First-principles data

[r2SCANh] Sr3BeN2O (space group P4/mmm): volume = 17.1 Å³ per atom
[r2SCAN] HfZr4Au (space group P4/mmm): lowest optical phonon at the zone centre (negative if imaginary) = 55.90 cm⁻¹
[PET-OMAD-S (machine-learned potential)] rhombohedral Sn2Cd3STe4 (space group #160) (remark: without LO-TO splitting): highest zone-center phonon frequency = 223 cm⁻¹
[HSE06] triclinic As2OSeS (space group #1): formation energy = -0.45 eV per atom